Calculated properties

When V2Mn3CoGa2 (R3m, rhombohedral) is calculated with revTPSS (remark: doubtful), the density of states N(E) averaged over approximately EF ± 0.2 eV is 0.446 states/eV per atom, the electron spin polarization in an energy window around EF is -86.28 % and the largest atomic spin magnetic moment is 1.391 μB.
We ran WC on LiZn4PBi2 (P4/mmm, tetragonal) (remark: doubtful) and found that its density of states N(E) averaged over approximately EF ± 0.2 eV is 0.183 states/eV per atom.
We ran DFT (PBEsol) on ZrSbH3 (Cmcm, orthorhombic) and found that its density of states N(E) averaged over approximately EF ± 0.2 eV is 0.236 states/eV per atom.
When Sn4C3Ge (P3m1, trigonal) is calculated with rev-vdW-DF2, the density of states N(E) averaged over approximately EF ± 0.2 eV is 0.214 states/eV per atom.